{"compound": "Al on In's site near the interface of amorphous HfO2 on amorphous In3GaZn2O8", "system": "1.5 Å into the amorphous In3GaZn2O8 from interface 1", "method": "HISS", "remark": "one site in one model; shallow levels aren't counted; includes a wider rearrangement of the stack", "stable charge with the Fermi level at the VBM of amorphous In3GaZn2O8 [e]": 2, "stable charge with the Fermi level at the CBM of amorphous In3GaZn2O8 [e]": 0.00}